## CH3CH* → CH2CH* + H* on the Si-terminated CoSi2(111) surface
rev-vdW-DF2 results
remark: not checked against measurements
reaction energy for separately adsorbed reactants and products: 0.00 eV

## gas-phase conversion of Nb(N(CH3)2)5 to Nb(N(CH3)2)4(SiH3) by SiH4 with elimination of HN(CH3)2
r2SCAN-D4//ωB97X-D3(BJ) results
remark: not checked against measurements
reaction enthalpy ΔH_r (298 K): 55.6 kJ/mol

## gas-phase ligand exchange Ru(MeCp)2 + AlH3 → RuH(MeCp) + AlH2(MeCp)
ωB97X-D3(BJ) results
d(Ru–H) of the new bond in the first product: 1.66 Å
MBO of the newly formed Ru–H bond in product 1: 0.91
first product's Hirshfeld charge on ruthenium: 0.28 e
length of the new aluminum–carbon bond in the second reaction product: 2.22 Å
MBO of the newly formed Al–C bond in product 2: 1.86
Hirshfeld charge on Al in the second product: 0.39 e

## the gas-phase oxygen transfer MoO2F2 + CO → MoOF2 + CO2
CCSD(T)//ωB97X-D3(BJ) results
remark: the same calculation in ωB97M-V missed its lab check on transition metals' reaction enthalpies
reaction enthalpy ΔH_r (298 K): 97.6 kJ/mol

## normal near-interface C-C bond in model 4 of the polar-face SiO2/4H-SiC stack, 1.1 Å into the 4H-SiC from interface 1, the Si face, (0001), of 4H-SiC against SiO2, total charge 0, reaction: C-C + NH3 → C-NH2 + H-C
DFT-r2SCAN results
remark: one path at one site in one model; not checked against measurements
ΔE‡ (forward): 3.14 eV
reverse activation energy: 1.81 eV
energy of the final state relative to the initial state: 1.33 eV

## reaction AlH(N(CH3)2)* → Al(N(CH3)2)* + H* on Al-terminated θ-CuAl2(001)
harmonic transition-state theory on RPBE//rev-vdW-DF2 results
log10 k_f(200 °C) in s⁻¹: 3.5
log10 k_f(300 °C) in s⁻¹: 5.2
log10 k_f(400 °C) in s⁻¹: 6.3
log₁₀(k_−1/s⁻¹), reverse step, per site with θ = 1 for each reacting adsorbate, T = 300 °C: 8.2

## amorphous Ta2O5 with 4.7 OH per nm², reaction O-H* + Mo(NtBu)2(NMe2)2 → O-Mo(NtBu)(NHtBu)(NMe2)2* (Mo(NtBu)2(NMe2)2 = bis(tert-butylimido)bis(dimethylamido)molybdenum), 1.27 nm² cell, gas at 10 Pa
transition-state theory on r2SCAN+rVV10 results
remark: this method missed its lab check on sticking probabilities; a lower, reacted state exists; crowded by its periodic images; one patch of a glass that a learned potential made; the product can fall back, so it assumes a further step that takes 1 s; the slab has a lower form; with estimated vibrations
log10(r_net / s⁻¹) per site at 150 °C, competing reactions neglected: 0.7
log10(r_net / s⁻¹) per site at 250 °C, competing reactions neglected: -0.1
log10(r_net / s⁻¹) per site at 350 °C, competing reactions neglected: -2.9
log10(r_net / s⁻¹) per site at 450 °C, competing reactions neglected: -5.0

## gas-phase dissociative ionization e⁻ + InMe2(NEt2) → InMe2⁺ + NEt2 + 2 e⁻
ωB97M-V//ωB97X-D3(BJ) results
remark: not checked against measurements
minimum energy thermochemically required for the reaction at 0 K: 8.47 eV

## tetragonal Al3Nb (I4/mmm, no. 139), W replacing Al (W_Al), the 4d Al site, D022 structure
DFT-r2SCAN results
relaxation volume V_rel calculated with a supercell of 256 lattice sites: 3.9 Å^3
shortest defect–Al distance: 2.74 Å
Bader charge of the W defect atom: -2.14 e

## non-crystalline In2O3, In atom (bonded to 6 O; 3.07 Å from the defect) at interstitial H (charge +1; as a hydroxyl; nearest metals In at 2.6 Å, In at 2.7 Å, In at 2.8 Å, In at 2.9 Å and In at 3.1 Å)
DFT-r2SCAN results
remark: such values missed their lab check, which had only other elements; a learned potential made the glass
¹¹⁵In C_Q: -236 MHz
quadrupolar asymmetry: 0.68

## amorphous indium-gallium oxide (2:1 In:Ga), In atom (bonded to 5 O; 3.69 Å from the defect) at an O vacancy (charge +2; the missing O was bonded to 2 In and 1 Ga; nearest metals Ga at 1.8 Å, In at 2.5 Å, In at 2.6 Å, In at 2.9 Å and In at 3.4 Å)
DFT-r2SCAN results
remark: such values missed their lab check, which had only other elements; a learned potential made the glass; includes a lasting rearrangement of the glass
¹¹⁵In C_Q: -277 MHz
quadrupolar asymmetry: 0.66

## silver–tantalum neutral-atom pair in isolation, lowest electronic state found, classical scattering by the repulsive part of the potential, by centre-of-mass energy
scalar-relativistic MP2 results
remark: not checked against measurements
transport cross-section σ_tr at E = 100 eV: 5.01 Å²
transport cross-section σ_tr at E = 300 eV: 3.32 Å²
transport cross-section σ_tr at E = 1000 eV: 1.97 Å²
transport cross-section σ_tr at E = 3000 eV: 1.12 Å²